Calculations on a Zn atom (bonded to 4 O; 3.63 Å from the defect) at interstitial H (charge +1; as a hydroxyl; nearest metals Ga at 2.5 Å, Zn at 2.5 Å, Zn at 2.7 Å, Ga at 2.8 Å and Ga at 3.0 Å) in amorphous InGaZnO4 with r2SCAN (remark: such values missed their lab check; a learned potential made the glass; includes a lasting rearrangement of the glass; the sign means little, as η is near 1) yield a ⁶⁷Zn quadrupole coupling constant (C_Q) of -19.5 MHz and a η (EFG) of 0.92.